Formula & Case & Functional & Remark & Bader atomic charge q(Ti) in the electronic ground state [e] & Ground-state μ$_{spin}$(Ti) [μ_B] \\
\hline
pristine TiN (100) facet & surface Ti atom (bonded to 5 N, and to O of the adsorbate; 0.3 Å above the adsorbate-free surface's top heavy atom) beside intact adsorbed MoOCl4, coverage 0.86 per nm² & r2SCAN on r2SCAN+rVV10 geometries & partly dissociated, with a bond stretched by over 18%; may be in another magnetic state & 2.00 & 0.00 \\